TaPF (P3m1, No. 156) was studied in PBE+D3(BJ), where its density of states within about 0.2 eV of the Fermi level equals 0.633 states/eV per atom and its mean Fermi velocity equals 3.812 10⁵ m/s.

Within GGA-PBE, copper indium gallium oxide (Cu2InGaO4) (P-6m2, No. 187) is found to have an elastic constant C33 of 368.9 GPa and an elastic constant C44 of 23.63 GPa.

the Pd-Pt compound PdPt2 (P-3m1, No. 164) (at the lattice parameters of PdNi2) was studied in EAM (force field) (remark: without LO-TO splitting), where its highest zone-center phonon equals 256 cm-1.

lead zirconium sulfide (PbZrS3) (Pnma, No. 62) (-3.6% (010) biaxial strain, out-of-plane dimension fixed) was studied in GGA-PBE, where its hole mass (harmonic mean over directions) equals 0.752 m_e, its energy relative to the unstrained cell equals 13.94 meV/atom and its mean in-plane stress, positive in tension equals -2.714 GPa.

Within WC, ZrCrN2 (P-3m1) (remark: not the ground state) is found to have a magnetic moment of 0.59 μB/atom.

Within r²SCAN, Mn2FeSb (F-43m) is found to have a calculated band gap of 0.00 eV.

Within MACE-MPA-0 (machine-learned potential), TaNb3N4 (Pmm2) is found to have a formation energy of -0.99 eV/atom.

Mg2HgPAs (P3m1) was studied in GGA-PBE, where its density equals 5.522 g/cm³, its mean distance to the nearest neighbour equals 2.701 Å, its lattice constant a equals 4.233 Å, its lattice constant c equals 6.881 Å and its mean distance from the Hg site to its 4 nearest neighbours equals 2.716 Å.

IrNiGeSi (Pmc21) was studied in GGA-PBEsol, where its density of states within about 0.2 eV of the Fermi level equals 0.341 states/eV per atom.

sodium titanium vanadium oxide (Na4Ti3V2O12) (P-3, No. 147) was studied in r²SCAN, where its magnetic moment equals 0.10 μB/atom.

Within GFN1-xTB (tight binding), zirconium molybdenum sulfide (ZrMoS4) (P-6m2, No. 187) ([0001] axis strained uniaxially by +1.6%) (remark: doubtful: it relaxed to a cell whose proportions differ from the given one's by over 8%) is found to have an energy relative to the unstrained cell of 0.965 meV/atom and a uniaxial stress, positive in tension of 1.021 GPa.

Within PET-OMAD-S+D3(BJ) (machine-learned potential), yttrium scandium indium nitride (YSc2InN4) (I-4m2, No. 119) is found to have a formation energy of -1.54 eV/atom.